RuAl (Pm-3m), randomly distributed Nb_Al substitutional defects, 6% of Al sites, equivalent to 2.8 per 100 total lattice sites, no thermal vibrations, isotropic average by LDA + Kubo-Greenwood on PBEsol geometries → electrical resistivity in the T → 0 limit 12.9 μΩ·cm, specific residual resistivity of the defects ρ0/c 4.6 μΩ cm per % of sites
SiHCl₃ coadsorbed with a pre-existing acetylacetonate adlayer (1.9 acac per nm²) on a Ni/Si-terminated NiSi(111) slab, 1.54 nm² cell, acac: acetylacetonate by RPBE//rev-vdW-DF2 (remark: the same calculation in rev-vdW-DF2 missed its lab check on clean surfaces; the clean surface's cell may differ in width) → coverage-induced change in adsorption energy from the clean surface (positive if weaker) 0.11 eV